DFT results

C49 titanium disilicide by AM05 => DOS within ~0.2 eV of EF 0.270 states/eV per atom
Cu2Al3 (P-3m1) by r2SCAN => DOS within ~0.2 eV of EF 0.215 states/eV per atom, melting point 846.8 K
Bi2RuFeO6 (R3) by r2SCAN => DOS within ~0.2 eV of EF 0.515 states/eV per atom, spin polarization near the Fermi level 59.45 %, maximum atom-resolved spin moment 3.965 μ_B
KTiOTe (Pmm2) by LAK => DOS within ~0.2 eV of EF 0.175 states/eV per atom, average band velocity magnitude at EF 2.114 10⁵ m/s, spin polarization near the Fermi level 52.61 %, maximum atom-resolved spin moment 0.919 μ_B